Calculated properties

r²SCAN predicts that O-site vacancy in a low-density amorphous InGaZnO4 model (5.53 g/cm³) (sample-averaged, E_F = CBM, ½O2 reference) (remark: a learned potential made the glass; not checked against measurements) has an E_f at the most stable site (q = +2) of 2.27 eV and an E_f at the most stable site (q = 0) of 2.68 eV.